DFT results

Ga$_{2}$Al$_{2}$BSb$_{5}$ (space group R3m, no. 160) by r2SCAN meta-GGA => lowest zone-centre optic mode frequency (negative when imaginary) 35.76 cm⁻¹
MgCd$_{2}$BeSSe$_{3}$ (space group Pm, no. 6) by r2SCAN meta-GGA => lowest zone-centre optic mode frequency (negative when imaginary) 25.99 cm⁻¹
KSbTe$_{2}$ (space group R3m, no. 160) by DFT (PBEsol) => lowest zone-centre optic mode frequency (negative when imaginary) 75.97 cm⁻¹
CdGa$_{2}$Se$_{2}$Te$_{2}$ (space group C2, no. 5) by r2SCAN meta-GGA => lowest zone-centre optic mode frequency (negative when imaginary) 53.23 cm⁻¹, average high-frequency dielectric constant 7.587, direction-averaged n(0) 2.754
MgPb$_{2}$S$_{2}$Se (space group Immm, no. 71) by r2SCAN meta-GGA => lowest zone-centre optic mode frequency (negative when imaginary) 37.46 cm⁻¹
ordered Rb$_{2}$S$_{0.5}$Se$_{0.5}$ (space group R-3m, no. 166) by PET-OMAD-S (machine-learned potential) => lowest zone-centre optic mode frequency (negative when imaginary) 43.86 cm⁻¹, mean phonon thermal conductivity κ$_{ph}$ at a temperature of 300 K 1.511 W/m·K, 300 K lattice thermal conductivity (LTC) transverse to the c axis 1.468 W/m·K, lattice thermal conductivity parallel to c (300 K) 1.597 W/m·K, average κ$_{L}$ at room temperature (isotopically pure) 1.516 W/m·K
CdInPTe (space group R3m, no. 160) by DFT-LDA => lowest zone-centre optic mode frequency (negative when imaginary) 35.80 cm⁻¹
ScTiNbAu (space group P4mm, no. 99) by r2SCAN meta-GGA => lowest zone-centre optic mode frequency (negative when imaginary) 107.3 cm⁻¹
ZrSnPtSe$_{6}$ (space group Cm, no. 8) by rVV10 => lowest zone-centre optic mode frequency (negative when imaginary) 49.78 cm⁻¹
ordered Sn$_{0.3}$Ge$_{0.1}$Si$_{0.6}$ (space group R3m, no. 160), sheared by +1.12% between the [0001] and [11-20] axes by PET-MAD-S 1.6+D3(BJ) (machine-learned potential) => lowest zone-centre optic mode frequency (negative when imaginary) 39.80 cm⁻¹
Ti$_{3}$In (space group I4/mmm, no. 139) by HSE06 hybrid DFT => lowest zone-centre optic mode frequency (negative when imaginary) 48.61 cm⁻¹
ScOF (space group F-43m, no. 216) by r2SCAN meta-GGA => lowest zone-centre optic mode frequency (negative when imaginary) 275.8 cm⁻¹, mean phonon thermal conductivity κ$_{ph}$ at a temperature of 300 K 8.277 W/m·K, average κ$_{L}$ at room temperature (isotopically pure) 8.278 W/m·K
LiTaO$_{3}$ (space group Pm-3m, no. 221) by r2SCAN meta-GGA (remark: doubtful: two programs disagree under PBEsol) => lowest zone-centre optic mode frequency (negative when imaginary) -225.9 cm⁻¹
KMg4Sb3 (space group P4/mmm), at 2 GPa by r2SCAN meta-GGA => lowest zone-centre optic mode frequency (negative when imaginary) 59.89 cm⁻¹
V$_{3}$Mo$_{2}$ (space group R-3m, no. 166), uniaxial strain ε = -1.5% along [0001] by r2SCAN meta-GGA => lowest zone-centre optic mode frequency (negative when imaginary) 208.4 cm⁻¹
Pd$_{4}$SnBi (space group F-43m, no. 216) by rev-vdW-DF2 => lowest zone-centre optic mode frequency (negative when imaginary) -93.36 cm⁻¹
As4Se7 (space group P-1) by r2SCAN+D3(BJ) => lowest zone-centre optic mode frequency (negative when imaginary) -69.26 cm⁻¹
PbZnS$_{2}$ (space group Pmn2$_{1}$, no. 31) by DFT (PBEsol) => lowest zone-centre optic mode frequency (negative when imaginary) 30.76 cm⁻¹, average high-frequency dielectric constant 8.018, direction-averaged n(0) 2.832
MgPd$_{2}$Ag$_{3}$ (space group P6/mmm, no. 191) by r2SCAN meta-GGA => lowest zone-centre optic mode frequency (negative when imaginary) -60.99 cm⁻¹
ZnHgSeTe (space group P3m1), -3% biaxial strain in the (001) plane by Stillinger-Weber (force field) => lowest zone-centre optic mode frequency (negative when imaginary) 29.70 cm⁻¹
InGa3As4 (space group Pmm2), +0.5% biaxial strain in the (010) plane by HSE06 hybrid DFT => lowest zone-centre optic mode frequency (negative when imaginary) 60.57 cm⁻¹
Ti$_{2}$MoVN$_{4}$ (space group P3m1, no. 156), lattice parameters set to Cr$_{2}$MoVN$_{4}$ values by MACE-MPA-0 (machine-learned potential) => lowest zone-centre optic mode frequency (negative when imaginary) 147.3 cm⁻¹
TiMg$_{2}$ (space group P6/mmm, no. 191) by EAM (force field) => lowest zone-centre optic mode frequency (negative when imaginary) -93.48 cm⁻¹
ZrHf$_{3}$Al$_{2}$C$_{2}$ (space group P3m1, no. 156) by PET-OMAD-S (machine-learned potential) => lowest zone-centre optic mode frequency (negative when imaginary) 52.41 cm⁻¹